First-principles data

Ge1 Mg2 O6 Sn1 (space group R3, no. 146), under uniaxial strain of +0.8% in the [11̄00] direction by rigid-ion Morse (force field) => cell volume per atom 10.7 Å^3/atom
LaNdH6 (space group R-3m), -1% uniaxial strain along [11-20] by PBE => unit-cell parameter c 18.95 Å, density 5.904 g cm⁻³, mean NN distance 2.338 Å, distance from hydrogen to the closest atom in its first coordination shell 2.324 Å, longest center-to-vertex distance in the H coordination polyhedron 2.748 Å, mean transverse normal strain 0.272 %